1. KGd(CO3)2 [C2/c], (11-1)-oriented surface: r²SCAN surface energy σ 0.2 J/m2
2. Sm5Ag2Sb [I4/mcm], (301) surface: r2SCAN+rVV10 surface energy σ 1.2 J/m2
3. CsCuHfS3 [Cmcm], (011)-oriented surface: r²SCAN surface energy σ 0.5 J/m2
4. NiCuGa3 [P3m1], (01-11)-oriented surface, nonmagnetic calculation: r²SCAN surface energy σ 1.1 J/m2
5. Tl2Ag5In5(SO4)12 [P2/m], (001)-oriented surface: r²SCAN surface energy σ 0.3 J/m2
6. Ba7Cl2F12 [P-6], (12-30)-oriented surface: r²SCAN surface energy σ 0.5 J/m2
7. BaNi9Al10 [P3m1], (0001)-oriented surface, nonmagnetic calculation: r²SCAN surface energy σ 0.8 J/m2
8. Os2SbP7 [P1], (111) surface: r2SCAN+rVV10 (remark: may be polar) surface energy σ 1.0 J/m2
9. Bi2SeS2 [Pnma], (100) surface: r2SCAN+rVV10 surface energy σ 0.3 J/m2
10. half-Heusler MnPtSb, (111)-oriented surface: r²SCAN surface energy σ 1.1 J/m2
11. Ba3Ca2As3 [P63/mcm], (0001) surface: r2SCAN+rVV10 (remark: may be polar) surface energy σ 0.7 J/m2
12. YZrRe2Os2 [P3m1], (10-10)-oriented surface: r²SCAN surface energy σ 2.5 J/m2
13. MgAl2Te4 [P6_3mc], (11-23)-oriented surface: r2SCAN+rVV10 surface energy σ 0.4 J/m2
14. Co2NiPt3 [C2/m], (001) surface: r²SCAN surface energy σ 1.3 J/m2
15. Mg12Zn3GeSe16 [I-43m], (110)-oriented surface: r²SCAN (remark: perhaps lowered by a distortion) surface energy σ 0.7 J/m2
16. BaCaFe2O5 [P4/mmm], (001)-oriented surface: r2SCAN+U surface energy σ 1.3 J/m2
17. Ca2MgMoO6 [R3], (01-12)-oriented surface: r²SCAN surface energy σ 1.2 J/m2
18. Ta2BN [Cmcm], (010)-oriented surface: r²SCAN surface energy σ 1.8 J/m2
19. CaZr2O4 [Cmcm], (023)-oriented surface: r²SCAN surface energy σ 0.9 J/m2
20. Ca8Sn2Te9 [P-3m1], (01-16)-oriented surface: r²SCAN surface energy σ 0.4 J/m2
21. ordered Sr0.5Ca0.5I2 [P2/c], (111)-oriented surface: r2SCAN+rVV10 surface energy σ 0.3 J/m2
22. LaPd4Al [P4/mmm], (100)-oriented surface: r²SCAN surface energy σ 1.4 J/m2
23. sodalite-type Ca4Al6O13, (100)-oriented surface: r²SCAN surface energy σ 1.7 J/m2
24. Nb5WOs2 [R-3m], (10-11)-oriented surface: r²SCAN surface energy σ 3.1 J/m2